Simulation summary

DFT-r2SCAN predicts that a (001)-oriented Tb5Pd2Bi surface (space group No. 140) (remark: on the Bi side of (001), S next to Tb, H to Pd and Tb) has an E_ads(dissociated H2S, adjacent fragments, r2SCAN) of -2.35 eV. DFT-r2SCAN predicts that a (123)-oriented La3Pd7Ge4 surface (space group No. 71) (remark: on (123), next to La and Pd) has an E_ads(dissociated H2S, adjacent fragments, r2SCAN) of -1.71 eV. DFT-r2SCAN gives a (100)-oriented PdGeSb surface (space group No. 14) (remark: on (100), S next to Sb, H to Ge and Pd) an E_ads(dissociated H2S, adjacent fragments, r2SCAN) of -0.38 eV. DFT-r2SCAN gives a (101)-oriented YPdSn surface (space group No. 62) (remark: on (101), S next to Y, H to Pd and Y) an E_ads(dissociated H2S, adjacent fragments, r2SCAN) of -1.83 eV. DFT-r2SCAN predicts that the (110) facet of potarite (PdHg) (space group No. 123) (remark: on (110), S next to Hg and Pd, H to Pd) has an E_ads(dissociated H2S, adjacent fragments, r2SCAN) of -0.28 eV. DFT-r2SCAN predicts that a (10-10)-oriented PuPt5 surface (space group No. 191) (remark: on the PuPt side of (10−10), S next to Pt and Pu, H to Pt) has an E_ads(dissociated H2S, adjacent fragments, r2SCAN) of -3.21 eV. DFT-r2SCAN gives a (001)-oriented La2Pd4GaGe3 surface (space group No. 99) (remark: on the La side of (001), next to La) an E_ads(dissociated H2S, adjacent fragments, r2SCAN) of -2.16 eV. DFT-r2SCAN gives a (100)-oriented Ca3CePt4 surface (space group No. 139) (remark: on (100), S next to Ca and Ce, H to Pt) an E_ads(dissociated H2S, adjacent fragments, r2SCAN) of -2.07 eV. DFT-r2SCAN predicts that a (010)-oriented BaPd4P2 surface (space group No. 65) (remark: on (010), S next to Ba, H to P and Pd) has an E_ads(dissociated H2S, adjacent fragments, r2SCAN) of -0.84 eV. DFT-r2SCAN gives a (211)-oriented ScNiB4 surface (space group No. 55) (remark: on (211), next to B and Sc) an E_ads(dissociated H2S, adjacent fragments, r2SCAN) of -2.39 eV. DFT-r2SCAN predicts that a (0001)-oriented La2Pt6Al surface (space group No. 166) (remark: on (0001), S next to La and Pt, H to Pt) has an E_ads(dissociated H2S, adjacent fragments, r2SCAN) of -2.55 eV. DFT-r2SCAN predicts that a (112)-oriented Ta2Ni3Ru3 surface (space group No. 47) (remark: on (112), S next to Ru and Ta, H to Ni, Ru and Ta) has an E_ads(dissociated H2S, adjacent fragments, r2SCAN) of -4.11 eV. DFT-r2SCAN predicts that a (20-1)-oriented ScMg5Pd6 surface (space group No. 10) (remark: on (20−1), S next to Mg and Pd, H to Pd) has an E_ads(dissociated H2S, adjacent fragments, r2SCAN) of -1.46 eV. DFT-r2SCAN predicts that a (011)-oriented La3Pt4Al4 surface (space group No. 71) (remark: on (011), S next to La, H to Pt) has an E_ads(dissociated H2S, adjacent fragments, r2SCAN) of -2.21 eV. DFT-r2SCAN gives a (101)-oriented SmPdAl surface (space group No. 62) (remark: on (101), S next to Sm, H to Pd and Sm) an E_ads(dissociated H2S, adjacent fragments, r2SCAN) of -2.41 eV. DFT-r2SCAN gives a (100)-oriented SrPd2Bi2 surface (space group No. 11) (remark: on (100), S next to Pd and Sr, H to Pd) an E_ads(dissociated H2S, adjacent fragments, r2SCAN) of -1.28 eV.